Calculated properties

CaLa₅Te₈ (calcium lanthanum telluride) (I4̄); r2SCAN+rVV10; density of states at the Fermi level 0.57 per eV per atom
Y5Co5Ga (Cmcm); r²SCAN; density of states at the Fermi level 0.61 per eV per atom
K₂Tl₂Te₂S (C2/m); r2SCAN+rVV10; density of states at the Fermi level 0.034 per eV per atom
Ta5W4Ru (P4/mmm); r²SCAN; density of states at the Fermi level 0.47 per eV per atom
Cr₂GeVTe₆ (R3); r2SCAN+rVV10; density of states at the Fermi level 0.37 per eV per atom
Na₃Np₂HfS₆ (sodium neptunium hafnium sulfide) (C2/m); r²SCAN; density of states at the Fermi level 0.31 per eV per atom
MnTiTe₃ (manganese titanium telluride) (R3̄); r2SCAN+rVV10; density of states at the Fermi level 0.094 per eV per atom
intermetallic Mg₄Cu₂In₅ (P2/m); r²SCAN; density of states at the Fermi level 0.32 per eV per atom
intermetallic YPd₆Au₅ (Cmmm); r²SCAN; density of states at the Fermi level 0.25 per eV per atom
TaRuP (tantalum ruthenium phosphide) (Pnma); r²SCAN; density of states at the Fermi level 0.20 per eV per atom
Y4CuTe2Se (P2/m); r2SCAN+rVV10; density of states at the Fermi level 0.64 per eV per atom
Hf4C2SbTe (P-6m2); r²SCAN; density of states at the Fermi level 0.30 per eV per atom